Compound, Case, Theory, Remark, Maximum total electron ionization cross section σ_max [Å²]
gaseous SiH3(OAc), name: (acetato)silane, binary-encounter-Bethe (BEB) theory on Hartree-Fock orbitals with an ωB97M-V threshold, this method missed its lab check, 10.5